[DFT (PBEsol)] Ru2Al3 (space group I4/mmm), antisite disorder, long-range order parameter 0.90, where 1 is ordered and 0 random, begun with parallel moments (remark: relaxed without spin): typical Ru–Ru nearest-neighbor distance = 3.01 angstrom, typical dNN(Ru→Al) = 2.50 angstrom, typical Al–Al nearest-neighbor distance = 2.69 angstrom